DFT results

Task: estimate the r2SCAN+rVV10 result for Be on the Ga site at the 180° domain boundary on the (21-30) plane in wurtzite GaN (kinked IDB*, kink spacing 2½ cells, migrating by kink motion, charge state -1, one defect per 87 Å² of wall) (remark: not checked against measurements; uncorrected for its images' field, which can attract the wall).
Answer: easier-direction activation barrier for a domain-wall step across the defect 1.096 eV, energy barrier for the domain wall to step through the defect in the harder direction 1.097 eV, Ea for domain-wall motion past the defect (overall, easy direction) 1.280 eV and overall energy barrier for the domain wall to pass the defect, harder direction 1.281 eV